compound & symmetry & method & elastic stiffness C15 [GPa] \\
\hline
Gd6WO12 & R-3 & r2SCAN & 3.7 \\